ordered Hf0.5Ti0.5NiSi4 (P2/m) was studied in DFT-PBEsol, where its bulk modulus B equals 143 GPa.